DFT results

* amorphous ZrO2 network, reaction Zr-O + H2O → Zr-OH + H-O of one molecule with one Zr-O bond, representative scissile bond of 2.05 Å, attacked Zr center 7-fold coordinated by O, departing O 3-fold by Zr, angled 98° and 140° from that bond: r2SCAN+rVV10 (remark: barely checked against measurements; a learned potential made the glass; other bonds change too; probably about 0.2 eV too low, to judge by coupled cluster on molecules; the search is unsure in glasses with a metal; the attacked bond doesn't fully break) relative TS energy ΔETS (w.r.t. the gas-phase reactant and guest-free glass) 1.58 eV, Ea (from the molecule's lowest state next to the bond) 0.16 eV
* non-polar orthorhombic Hf0.5Zr0.5O2 (space group Pbcn) co-doped with 3.12 cat.% In and 3.12 cat.% Ta, stress-free, Hf15Zr15InTaO64 SQS supercell, one configuration: r2SCAN+rVV10 average AIM (Bader) charge of In 2.03 e, average AIM (Bader) charge of Hf 2.74 e, average AIM (Bader) charge of Zr 2.71 e, average AIM (Bader) charge of Ta 3.06 e, average AIM (Bader) charge of O -1.35 e
* the reaction Sc(CH3NC(CH3)NCH2)Cp2* → ScCp2* + CH3NC(CH3)NCH2* on Al/Sc-terminated Al3Sc(111): harmonic transition-state theory on r2SCAN+rVV10//rev-vdW-DF2 (remark: the same calculation in rev-vdW-DF2 missed its lab check on barriers; the barrier may be far too high, as the path may not begin at the reactant's lowest pose) log10 of the forward rate coefficient in s⁻¹ at 200 °C 6.4, log10 of the forward rate coefficient in s⁻¹ at 300 °C 7.2, log10 of the forward rate coefficient in s⁻¹ at 400 °C 7.8, log10 of the reverse rate coefficient in s⁻¹ per surface site at 300 °C, for unit coverages of the reacting species 2.9
* amorphous SiBCN (hydrogen content 8 at.%, cell composition Si28B24N54C8H10), reaction B-C + NH3 → B-NH2 + H-C of one molecule with one B-C bond, one 1.72 Å bond chosen for a low-energy saddle point, first shell 1 N + 2 C around the attacked B and 4 B around the leaving C, whose remaining bonds make angles of 87°, 109° and 119° with that bond: PBE0-D3(BJ) on r2SCAN+rVV10 geometries (remark: barely checked against measurements; the glass is a bond-switching model; this glass's gap and easiest reactions may be those of defects; probably about 0.2 eV too low, to judge by coupled cluster on molecules) relative TS energy ΔETS (w.r.t. the gas-phase reactant and guest-free glass) -0.44 eV, Ea (from the molecule's lowest state next to the bond) 1.05 eV
* process e⁻ + CF3OCF=CF2 → CF3OCFCF⁻ + F (DEA, gas phase), parent molecule: perfluoro(methyl vinyl ether): PBE0-D3(BJ)//ωB97X-D3(BJ) (remark: not checked against measurements) minimum energy thermochemically required for the reaction at 0 K 2.95 eV
* CH2C(O)CHCC/CoSi2(111) (Si-terminated): rev-vdW-DF2 (remark: this method missed its lab check) formation energy (gas-phase references: CH4, H2O, H2) 6.55 eV
* hydrolytic cleavage of the silicon–oxygen bond of the SiO2 model compound Si(OH)3-OSiH3 by H3O⁺ in aqueous acid, 1 further explicit water, etchant at 1 mol/L, associative path: DLPNO-CCSD(T)/CBS//B3LYP-D4 plus ωB97M-V/SMD solvation (remark: this method missed its lab check; the change with temperature is unreliable; with so few waters the separated reactants lie too high, so the etchant seems too reactive) log10 k (Eyring, per bond, k in s⁻¹, 80 °C, 1 M etchant) -0.1, log10 k (Eyring, per bond, k in s⁻¹, 160 °C, 1 M etchant) 0.9
* reaction ring-C6* → chain-C6* on Si-terminated tetragonal MoSi2(112), chain-C6: a chain of bare carbon atoms, ring-C6: a ring of bare carbon atoms: r2SCAN+rVV10//rev-vdW-DF2 (remark: the same calculation in rev-vdW-DF2 missed its lab check; a pose that displaces a surface atom is lower; the surface itself rearranges) transition-state energy relative to the adsorbed reactant 1.00 eV
* the gas-phase reaction SiCl(CH3)3 + Si(NH2)4 → Si(CH3)3(NHSi(NH2)3) + HCl, second reactant: a molecular model of an amino group; surface modeled: silicon nitride: r2SCAN-D4//ωB97X-D3(BJ) (remark: not checked against measurements) reaction enthalpy ΔHr (298 K) 44.7 kJ/mol
* Mn at the coincidence interface of Ru(0001) with Ta-terminated WC-type TaN(0001), substituting on the most compressed Ru site, one solute atom per 1.01 nm², matched at 16:13 surface cells, rotated by 13.9°, TaN strained by 2.2% and 2.2%: r²SCAN (remark: not checked against measurements; an idealized interface, with no sites tried inside the TaN) segregation energy ΔE_seg from a bulk Ru substitutional site (negative if bound) -0.06 eV
* Si(100)-(2×1) surface made up of H–Si–Si–OH dimers with all OH groups on one side of the row, band of the rock of CH3 bonded to C (mixed with the rock of CH3 bonded to N; C-C stretch of CH3 bonded to C; the highest in wavenumber of 3 such; 4 modes per cell) at the reacting site after the step O-H* + Hf(NEtMe)4 → O-Hf(NEtMe)3* + HNEtMe, slab model with a cell area of 1.2 nm²: GGA-PBEsol (remark: not checked against measurements; the product may have lower forms; rough, from few k-points) sum of the two in-plane components of the infrared intensity per cell 22 km/mol
* alpha-quartz SiO2 (P3221), As on Si's site next to Mg on Si's site, charge 0, spin 1/2, about C1 symmetry, nucleus: O with 1 Si at 1.61 Å and 1 Mg at 1.87 Å, 2.57 Å from the atom with the most spin: r2SCAN on HSE06 geometries (remark: HSE06, which gave the structure, may spread the hole too far; in a test radical the isotropic part was over 25% off the all-electron value) ¹⁷O A_iso -55.7 MHz, ¹⁷O dipolar hyperfine coupling T (A∥ = a_iso + 2T) -60.5 MHz
* fcc Ir, (Mo(Ir)–V(Ir)) defect complex, at the global minimum of its migration energy profile: RPBE (remark: a rival form or path lies close; the same calculation in PBEsol missed its lab check) lowest principal value of the force dipole tensor (positive when it dilates the crystal) -9.7 eV, median of the three elastic dipole tensor eigenvalues (positive when the crystal tends to expand) -9.7 eV, elastic dipole tensor, max. principal value (> 0 for expansion) -9.3 eV
* NbN (P-6m2, hexagonal), W(Nb) defect: optB86b-vdW on r2SCAN geometries (remark: not checked against measurements) dissolution energy of W with elemental bulk W and Nb as reference states 1.40 eV
* triply charged cation [Bi(C2H8N2)(H2O)5]³⁺ in water, distorted pentagonal bipyramidal, singlet, ligand bound by 2 amine N; ligand, in any protonation state: ethylenediamine: ωB97M-V/SMD//B3LYP-D4 with no outer waters HOMO energy -10.766 eV, ε_LUMO (orbital may be diffuse) 0.363 eV, continuum solvation energy -1782.0 kJ/mol, magnitude of the dipole moment with the center of mass as origin 1.59 D
* a-In–Ga–Zn–O with cation ratio In:Ga:Zn = 4:2:3, O atom (bonded to 2 In and 1 Ga; 3.15 Å from the defect) at an O vacancy holding two H (charge +2; as one H on metal and a hydroxyl; the missing O was bonded to 2 In and 2 Ga; nearest metals Ga at 1.8 Å, Ga at 2.2 Å, In at 2.4 Å, In at 2.5 Å and Zn at 3.5 Å): LAK on r2SCAN geometries (remark: such values missed their lab check; a learned potential made the glass) C_Q(¹⁷O) 5.05 MHz
* gaseous TeH(NHMe), name: hydrido(methylamido)tellurium: CCSD(T)//ωB97X-D3(BJ) (remark: not checked against measurements) vertical ionization energy 8.51 eV, adiabatic ionization energy (AIE) 7.83 eV, adiabatic electron affinity EA_ad (anion fragments into a weakly bound complex) 0.48 eV, VDE (fragmented anion, loosely held together) 2.37 eV
* wurtzite ZnO (P63mc), Se on O's site, neutral, 1e20 defects/cm³, 300 K, relaxation-time approximation: HSE06 (partly with r2SCAN force constants) + T-matrix and Boltzmann transport (remark: the same calculation in r2SCAN missed its lab check) upper cutoff frequency for 50% of the cumulative phonon thermal conductivity 1.8 THz, phonon MFP at 50% thermal conductivity accumulation 110 nm
* dissociative ionization of gaseous ZrCl4(C2H4) by electron impact to give ZrCl4 + C2H4⁺ + 2 e⁻: r2SCAN-D4//ωB97X-D3(BJ) (remark: not checked against measurements) minimum energy thermochemically required for the reaction at 0 K 10.36 eV
* amorphous Al2O3 surface with an OH density of 7.2 nm⁻², reaction O-H* + MoO2Cl2 → O-MoO2Cl* + HCl at a full inhibitor layer of 2,2,6,6-tetramethyl-3,5-heptanedione (enol) (bound by Hthd + OH* → C11H19O2* + H2O; 1.8 per nm²), less one molecule per cell,, 1.11 nm² periodic slab model: optB88-vdW//r2SCAN+rVV10 (remark: not checked against measurements; one patch of a glass that a learned potential made; the slab has a lower form) ΔE‡ relative to the separated reactants -1.04 eV, surface reaction barrier starting from the adsorbed state 0.67 eV, reaction energy before product desorption, relative to the separated reactants -1.41 eV, ΔE_rxn (separated reactants → separated products) -0.94 eV
* addition MoO2I2(g) + HCHO(g) → Mo(HCOO)(OH)I2(g): CCSD(T)//ωB97X-D3(BJ) (remark: not checked against measurements; its basis overbinds saddles with such heavy atoms, so the barrier is probably too low) TS enthalpy at 298 K relative to separated reactants (singlet pathway, step 2 of 2) 201.5 kJ/mol
* hydroxylated m-HfO2(-111) slab with 2.3 singly coordinated and 2.3 bridge-bonded OH groups per nm² of surface, surface Hf atom (bonded to 6 O, and to F of the adsorbate; 1.6 Å below the adsorbate-free surface's top heavy atom; one of 2 alike) beside intact adsorbed SiF4, coverage = 0.76/nm2: r2SCAN ΔSCF on r2SCAN+rVV10 geometries (remark: its lab check passed, but had no case like this; its calibration, in a metal, may not carry over; less sure for a transition metal in a compound) binding energy Eb of the hafnium 4f7/2 level with respect to the vacuum level of the surface without adsorbates (calibrated to one measured line) 21.65 eV
* SiH3SiHSiH3 adsorbed on Si-terminated C54-TiSi2(111) precovered with 17.6 Ti per nm², 1.36 nm² cell: RPBE//rev-vdW-DF2 (remark: the same calculation in rev-vdW-DF2 missed its lab check on clean surfaces; an adsorbed state may be short-lived) formation energy relative to SiH4(g) and H2(g) -1.72 eV, change in adsorption energy relative to the clean surface (positive = weaker binding) -1.97 eV
* HF attack on a GaCl2(H2O)-PH2 cluster representing GaP with Ga–P bond rupture in aqueous medium, 1 M etchant, 3 more waters treated explicitly, bond from the metal to the incoming group forms first: LC-ωPBE-D3(BJ)/SMD//B3LYP-D4 (remark: this method missed its lab check; includes the metal's uptake of water; the metal may hold too few waters) relative Gibbs energy of the pre-reactive complex (25 °C, separated reactants as zero) 5.0 kJ/mol, Gibbs free energy of the first transition state (Ga-F bond formation and H transfer) relative to the separated reactants at 25 °C 25.0 kJ/mol, Gibbs free energy of the first intermediate (bond intact, new non-water ligand on the metal) relative to the separated reactants at 25 °C 3.0 kJ/mol, G(TS2) − G(separated reactants) for H transfer at 25 °C 32.0 kJ/mol, G(INT2) − G(separated reactants) at 25 °C (bond intact, new non-aqua ligand on the metal) -11.8 kJ/mol, ΔGPC relative to isolated reactants (T = 25 °C) -23.4 kJ/mol